The etch step H(g) → H (on its neighbour Si), with the surface's Si-Si parted (the first reaction of H• near the Si-Si back bond of (*Si)2(*SiF)SiF) on (2×1)-reconstructed Si(100) carrying one F on every dimer atom (cell area 1.18 nm²) was studied in r2SCAN+rVV10, where its zero-point correction to the reaction energy (from the separated reactants to the product) equals 0.18 eV.